{"formula": "defective WZ Al0.83Sc0.17N ([V_cation] = 4.17% of cation sites, [V_N] = 4.17% of N sites, mutually compensating)", "case": "zero pressure, one Al38Sc8N46 SQS, single-domain state", "xc": "DFT-LDA", "elastic stiffness constant C11 [GPa]": 295, "elastic stiffness constant C12 [GPa]": 138, "elastic stiffness constant C13 [GPa]": 114, "elastic stiffness constant C33 [GPa]": 194, "elastic stiffness constant C44 [GPa]": 94}
{"formula": "V_O + 2 H near the a-HfO2/a-InGaZn4O7 interface", "case": "d_int = 1.8 Å (in a-HfO2, from interface #1)", "xc": "r2SCAN meta-GGA", "remark": "one site in one model; shallow levels aren't counted; the passivant doesn't stay bonded at the defect", "q for E_VBM ≤ EF ≤ E_CBM in a-InGaZn4O7 [e]": 4}
{"formula": "amorphous In-Ga-Zn oxide (In:Ga:Zn = 5:1:6)", "case": "O atom (neighbours In at 2.23 Å (which has 6 O), In at 2.36 Å (6 O), Zn at 2.38 Å (5 O), In at 2.39 Å (4 O), In at 2.40 Å (6 O); 2.5 Å from the defect) at an O vacancy (charge +1; the missing O was bonded to 2 In and 2 Zn; nearest metals In at 1.7 Å, In at 2.1 Å, Zn at 2.4 Å, Zn at 2.7 Å and Zn at 2.9 Å)", "xc": "LAK on r²SCAN geometries", "remark": "not checked against measurements; a learned potential made the glass; it may ionize in a larger cell; this form is never the stable one in HSE06", "¹⁷O Fermi contact term [MHz]": -48.5, "smallest-magnitude principal value of the ¹⁷O hyperfine tensor [MHz]": -36.8, "¹⁷O hyperfine tensor eigenvalue of second-largest magnitude [MHz]": -37.2, "largest-magnitude ¹⁷O A-tensor principal component [MHz]": -71.4}
{"formula": "a-SiO2 with an OH site density of 4.1 sites/nm²", "case": "reaction O-H* + HfI4 → O-HfI3* + HI, 10 Pa gas pressure, 1.45 nm² cell", "xc": "transition-state theory on r²SCAN+rVV10", "remark": "this method missed its lab check on sticking probabilities; one patch of a glass that a learned potential made; the slab has a lower form", "common logarithm of the rate coefficient for the reverse process (per second) at 250 °C": 11.7, "base-10 logarithm of the reactive sticking coefficient, 250 °C": 0.0}
{"formula": "Cu native-oxide surrogate, Cu2O(100) with 5.6 bridging OH per square nanometer", "case": "reaction C4H12NOSi* + H2 → C4H13NOSi + H* at a full inhibitor layer of bis(dimethylamino)dimethylsilane (bound by SiMe2(NMe2)2 + H* → SiC4H12N* + C2H7N; 1.4 per nm²), 10 Pa gas pressure, 1.43 nm² cell", "xc": "transition-state theory on rev-vdW-DF2//r²SCAN+rVV10", "remark": "r2SCAN+rVV10 missed its lab check on layers' densities and losses", "Ea(from adsorbed state, 250 °C) in the Arrhenius rate law [eV]": 0.88, "log10 of the forward rate constant from the adsorbed state (s⁻¹) at 250 °C": 2.3, "common logarithm of the rate coefficient for the reverse process (per second) at 250 °C": 12.4, "base-10 logarithm of the reactive sticking coefficient, 250 °C": -11.6}
{"formula": "surface reaction CH3Br_ads → CH3_ads + Br_ads on single-crystal Mo(321)", "xc": "optB88-vdW//rev-vdW-DF2", "remark": "the same calculation in rev-vdW-DF2 missed its lab check", "Ea from the adsorbed reactant [eV]": 0.08, "apparent activation barrier, referenced to the gas-phase reactant [eV]": -0.96}
{"formula": "hydroxylated β-Ga2O3(010), with 5.8 terminal OH and 5.8 bridging OH per nm², after adsorbing 2.9 HCl per nm²", "case": "reaction HCl(g) → HCl(surface, split or whole), 1.37 nm² cell", "xc": "rev-vdW-DF2//r²SCAN+rVV10", "remark": "not checked against measurements", "integral reaction energy at this coverage, averaged from zero coverage [eV]": -1.26, "mean reaction energy between 1.5 nm⁻² and this coverage [eV]": -1.12}
{"formula": "the aqueous half-reaction [Ru(C2H3N3)(H2O)5]³⁺ + e⁻ ⇌ [Ru(C2H3N3)(H2O)5]²⁺", "case": "ligand, in any protonation state: 1,2,4-triazole", "xc": "PBE0-D3(BJ)/SMD//B3LYP-D4 with 12 explicit outer waters", "remark": "the method's mean absolute error on like measurements is 0.19 V", "standard half-cell reduction potential versus SHE [V]": 0.26}
{"formula": "Zn-precovered Ir(111) (15.5 Zn per nm²) with adsorbed CH2CO", "case": "surface cell area 1.03 nm²", "xc": "rev-vdW-DF2", "shortest C–Zn bond length between adsorbate and surface [Å]": 2.06, "shortest O–Zn bond length between adsorbate and surface [Å]": 1.97, "longest carbon-hydrogen bond length in the adsorbate [Å]": 1.10, "C–C bond length in the adsorbate [Å]": 1.40, "C-O bond length of the adsorbed species [Å]": 1.30}
{"formula": "bcc Mo(110) / Sc-terminated CrB-type ScSi(010) junction", "case": "lowest layer listed first, 12 and 6 surface cells matched, strain within 1.7%, close-packed rows parallel", "xc": "r2SCAN meta-GGA", "remark": "an idealized interface", "interface interlayer spacing, Mo below, ScSi above [Å]": 2.31, "minimum Mo-Si interatomic distance, lower Mo to upper ScSi [Å]": 2.69, "minimum Mo-Sc interatomic distance, lower Mo to upper ScSi [Å]": 2.62}
{"formula": "Si(001) surface with a 2×1 surface unit cell and H termination", "case": "reaction GeH2(g) + H* → GeH3* (insertion in a surface bond) at a surface Ge atom next to Ge, 2.36 nm² surface cell", "xc": "r²SCAN+rVV10", "Ge-Ge bond length of the newly formed bond in the product [Å]": 2.42, "product-state bond length of the newly formed Ge–H bond [Å]": 1.53}
{"formula": "the Σ5 (430)/(100)[001] asymmetric tilt grain boundary in rock-salt TiN", "xc": "r2SCAN meta-GGA", "maximum interstitial hole radius (hole center to nearest nucleus) [Å]": 2.37}
{"formula": "native cobalt oxide, modelled as wurtzite CoO(0001) with 5.7 bridging OH/nm²", "case": "reaction Ru(EtCp)2 → C14H17Ru* + H* (by C-H scission; Ru(EtCp)2 = bis(ethylcyclopentadienyl)ruthenium) at a full inhibitor layer of aniline (bound by aniline + OH* → C6H6N* + H2O; 3.6 per nm²), 10 Pa gas pressure, 1.40 nm² cell", "xc": "transition-state theory on r²SCAN+rVV10", "remark": "not checked against measurements; an unconfirmed saddle; other bonds change too; with estimated vibrations", "common logarithm of the rate coefficient for the reverse process (per second) at 250 °C": 9.8}
{"formula": "a Si dangling bond (backed by three Si) near the interface of HfSiO4 on Si(001)", "case": "0.6 Å into the Si from interface 1, the upper (001) face of Si against HfSiO4, total charge 0, reaction: Si• + HF → Si-F + H", "xc": "LC-ωPBE", "remark": "one path at one site in one model; the released atom ends up bonded, not free; not checked against measurements", "IS energy referenced to the separated reactants, neutral dangling bond and gas-phase HF [eV]": -0.33, "EFS relative to neutral DB + HF(g) [eV]": 0.35, "reaction energy ΔEr with non-interacting reactants and non-interacting products [eV]": 0.30}
{"formula": "zinc-blende SiC", "case": "Cr_C defect", "xc": "r²SCAN with HSE06 band edges", "remark": "less sure for a partly filled d or f shell; an unsure finite-size correction; this method missed its lab check", "(2+/3+) charge transition level above the VBM [eV]": 0.31, "(2+/3+) charge transition level below the CBM [eV]": 1.91}
{"formula": "N atom adsorbed on bare RuO2(110)", "case": "θ = 0.85 nm⁻²", "xc": "r²SCAN+rVV10", "remark": "the slab's magnetism is unchecked; the slab's magnetism is probably much exaggerated; at best metastable, as a reacted form is lower in r2SCAN+rVV10", "q_ads (Bader, net) [e]": -0.37, "ΔWF on adsorption [eV]": 0.17, "absolute value of the Hirshfeld magnetic moment on the adsorbate [μB]": 0.00}
{"formula": "[TaOF4(OH)]²⁻ dissolved in water", "case": "singlet state, octahedral geometry", "xc": "ωB97M-V/SMD//B3LYP-D4 with no outer waters", "highest occupied orbital eigenvalue εH [eV]": -10.446, "energy of the lowest unoccupied molecular orbital (which may be diffuse) [eV]": 1.059, "solvation free energy (continuum model) [kJ/mol]": -862.9, "electric dipole moment with respect to the center of mass [D]": 2.88}
{"formula": "the reaction Ru(acac)2(CO)2* → Ru(acac)2(CO)* + CO* on Ru(0001) precovered with 5.7 NH per nm²", "case": "1.59 nm² cell, acac: acetylacetonate", "xc": "harmonic transition-state theory on r²SCAN+rVV10//rev-vdW-DF2", "remark": "the same calculation in rev-vdW-DF2 missed its lab check on clean surfaces' barriers; any barrier to entering the layer is left out; may be too fast, as any rise to the separated fragments isn't counted", "log10 of the reactive sticking probability at 300 °C, assuming no blocking by the layer": 0.0}
{"formula": "aq. HO2⁻ oxidation of GeH(SiH3)F-SiH3 (Ge-Si bond, cluster model for SiGe)", "case": "3 extra explicit H2O, [etchant] = 1 M, multistep oxidation pathway", "xc": "r²SCAN-D4/SMD//B3LYP-D4", "remark": "this method missed its lab check; no saddle was found, so a constrained structure stands in for it", "ΔG of TS1 for Ge-O bond formation at 25 °C with respect to the separate reactants [kJ/mol]": 22.2}
{"formula": "two-atom system of uncharged Rb and Y in free space", "case": "lowest state identified, spin-unrestricted SCF", "xc": "scalar-relativistic Hartree-Fock", "remark": "unlike r2SCAN's", "2M_S at R = 1.2 Å": 6, "2M_S at R = 1.3 Å": 2, "2M_S at R = 1.4 Å": 2, "2M_S at R = 1.5 Å": 2}
{"formula": "amorphous InGaZnO4 of low density (5.24 g/cm³)", "case": "O atom (bonded to 2 Ga and 1 Zn; 2.64 Å from the defect) at interstitial H (charge -1; as a hydroxyl; nearest metals Zn at 2.5 Å, Ga at 2.7 Å, In at 2.9 Å, Ga at 3.3 Å and Ga at 3.6 Å)", "xc": "HSE06 on r²SCAN geometries", "remark": "such values missed their lab check; a learned potential made the glass; metals trap two of the electrons, and in HSE06 such forms are almost never as stable as charge +1; includes a lasting rearrangement of the glass", "electric quadrupole coupling constant C_Q of the O-17 nucleus [MHz]": 3.80}
{"formula": "clean Si(001)-(2×1) surface", "case": "band of the Si-Si stretch of SiH2 bonded to Si (one mode per cell) at the reacting site after the step Si2H6(g) → Si2H5* + H* (at the two atoms of one dimer (bare Si and bare Si)), cell area 2.4 nm²", "xc": "DFT (PBEsol)", "remark": "not checked against measurements; the product may have lower forms; rough, from few k-points", "total in-plane IR intensity per cell (both components added) [km/mol]": 10}
{"formula": "cubic Al", "sg": "Fm-3m, #225", "case": "freestanding 1.47-nm-diameter nanowire oriented along the [110] direction, 30 atoms per unit cell", "xc": "PBEsol on rescaled r²SCAN geometries", "electronic density of states at the Fermi energy, N(EF) [states/(eV atom)]": 0.311}
{"formula": "Si–Si scission by aqueous N(CH3)4⁺/OH⁻ in Si(OH)3-SiH3 (Si cluster model)", "case": "1 M pre-complexed etchant, +3 explicit H2O, associative route", "xc": "PBE0-D3(BJ)/SMD//B3LYP-D4", "remark": "this method missed its lab check; the change with temperature is unreliable", "log10(k_Eyring/s⁻¹) per bond at 80 °C with 1 mol/L pre-associated etchant": 4.1}
{"formula": "Rh substituting for Ru in amorphous Ru37Ta37N26", "case": "site average", "xc": "RPBE on r²SCAN geometries", "remark": "not checked against measurements; a learned potential made the glass; only 2 sites gave a value", "energy of substitution with Rh and Ru chemical potentials taken from the bulk elements [eV]": -0.30}
{"formula": "gas-phase oxidative addition MoCp2 + NH3 → MoH(NH2)Cp2", "xc": "transition-state theory with Eckart tunneling on PW6B95-D3(BJ)//ωB97X-D3(BJ)", "remark": "the same calculation in ωB97M-V missed its lab check on rates; needs a change of spin, so may be far slower; may be far slower at low pressure", "log10 of the HPL rate coefficient (cm³ molecule⁻¹ s⁻¹) on the singlet PES at 100 °C": -23.3, "log10 of the HPL rate coefficient (cm³ molecule⁻¹ s⁻¹) on the singlet PES at 200 °C": -21.4, "log10 of the HPL rate coefficient (cm³ molecule⁻¹ s⁻¹) on the singlet PES at 300 °C": -20.2, "log10 of the HPL rate coefficient (cm³ molecule⁻¹ s⁻¹) on the singlet PES at 400 °C": -19.2}
{"formula": "V_O–H complex near the a-Al2O3/a-InGa3Zn2O8 interface", "case": "d_int = 0.7 Å (in a-Al2O3, from interface #1)", "xc": "r2SCAN meta-GGA", "remark": "one site in one model; a lower structure may be missing; the passivant doesn't stay bonded at the defect; includes a wider rearrangement of the stack; not checked against measurements", "binding energy Eb referenced to an isolated H atom, positive for a bound state, for the Fermi level at the valence band maximum of amorphous InGa3Zn2O8 [eV]": 5.09, "dissociation energy for release of a free H atom, EF at midgap of a-InGa3Zn2O8 [eV]": 4.23, "dissociation energy for release of a free H atom, EF = E_CBM of a-InGa3Zn2O8 [eV]": 3.38}
{"formula": "gas-phase dissociative ionization e⁻ + SiF3(hfac) → SiF3⁺ + hfac + 2 e⁻", "case": "hfac: hexafluoroacetylacetonato", "xc": "ωB97M-V//ωB97X-D3(BJ)", "remark": "not checked against measurements", "reaction threshold energy from thermochemistry at 0 K [eV]": 13.72}
{"formula": "SrIr2B2", "sg": "Fddd", "case": "r2SCAN structure, axes a < b < c", "xc": "LAK", "ballistic-limit conductance per cross-sectional area, current crossing the (111) plane [×10¹⁵ S/m²]": 0.177}
{"formula": "monoclinic La4C5Cl2", "sg": "C2/m, #12", "case": "relaxed using the r2SCAN functional, b the shortest axis and a the longest", "xc": "DFT (PBEsol)", "Fermi velocity averaged over the Fermi surface [×10⁵ m/s]": 4.36}
{"formula": "La,F-codoped polar orthorhombic Hf0.5Zr0.5O2 (Pca2₁) with La on 12.5% of cation sites and F on 6.25% of anion sites", "case": "σ = 0, single SQS configuration, Hf14Zr14La4O60F4", "xc": "r2SCAN meta-GGA", "remark": "not checked against measurements", "a lattice parameter [Å]": 5.347, "lattice constant b [Å]": 5.135, "unit-cell dimension along the c axis [Å]": 5.183}
{"formula": "clean Cu(111) vs. methylated amorphous SiO2 as a proxy for SiOCH, with Si-CH3 and OH densities of 2.8 and 1.4 nm⁻²", "case": "initial uptake of dicarbonyl(cyclopentadienyl)(ethyl)ruthenium with no inhibitor, p_precursor = 10 Pa", "xc": "transition-state theory on rev-vdW-DF2//r²SCAN+rVV10 (no better than guessing on published processes)", "remark": "this method missed its lab check on sticking probabilities; first steps on ideal surfaces, not a film's selectivity; one patch of a glass that a learned potential made; the limits are for a further step that takes 1 s or no time; the slab may have a lower form; this approach missed its lab check on selectivity; uptake on Cu(111) may be too low", "minimum log10 ratio of the uptake rate on Cu(111) to that on SiOCH at 150 °C": 3.9, "minimum log10 ratio of the uptake rate on Cu(111) to that on SiOCH at 250 °C": 2.3, "minimum log10 ratio of the uptake rate on Cu(111) to that on SiOCH at 350 °C": 0.9, "upper bound of log_10(r_Cu(111)/r_SiOCH), r = uptake rate, at 150 °C": 10.3, "upper bound of log_10(r_Cu(111)/r_SiOCH), r = uptake rate, at 250 °C": 7.4, "upper bound of log_10(r_Cu(111)/r_SiOCH), r = uptake rate, at 350 °C": 5.8}